DFT results

Within r2SCAN+rVV10, orthorhombic Hg₂CdSeS₂ (Imm2, no. 44) is found to have a ρ of 6.86 g/cm^3, a formation energy with respect to competing phases of 44 meV atom⁻¹ and a cohesive energy per atom of 2.31 eV atom⁻¹.
Within r2SCAN+U, triclinic TlBa₈Cr₇F₄₀ (P1, no. 1) is found to have a ρ of 5.07 g/cm^3.
Within r2SCAN, tetragonal Ti₂CrPd (P4/mmm, no. 123) is found to have a ρ of 7.18 g/cm^3, a formation energy with respect to competing phases of 31 meV atom⁻¹, a cohesive energy per atom of 4.55 eV atom⁻¹ and a N(E_F) of 0.63 per eV per atom.
Within r2SCAN, monoclinic Sc₆Ga₂O (P2₁/c, no. 14) is found to have a ρ of 4.12 g/cm^3, a formation energy with respect to competing phases of 56 meV atom⁻¹, a cohesive energy per atom of 4.67 eV atom⁻¹ and a N(E_F) of 0.65 per eV per atom.
orthorhombic NdZrIr (Pnma, no. 62) was studied in r2SCAN, where its ρ equals 10.07 g/cm^3, its formation energy with respect to competing phases equals -24 meV atom⁻¹ and its N(E_F) equals 0.71 per eV per atom.
orthorhombic WMoO₄ (Cmmm, no. 65) was studied in r2SCAN+U, where its ρ equals 8.07 g/cm^3.
tetragonal BaMoO₃ (P4/mmm, no. 123) was studied in r2SCAN+U, where its ρ equals 6.89 g/cm^3 and its N(E_F) equals 0.142 per eV per atom. In experiments on BaMoO3 (cubic perovskite, Pm-3m), the density is 7.08 g/cm³ (theoretical density).
monoclinic Hf₂V₂C₃ (C2/m, no. 12) was studied in r2SCAN, where its ρ equals 9.73 g/cm^3, its formation energy with respect to competing phases equals 21 meV atom⁻¹, its cohesive energy per atom equals 7.28 eV atom⁻¹ and its N(E_F) equals 0.37 per eV per atom.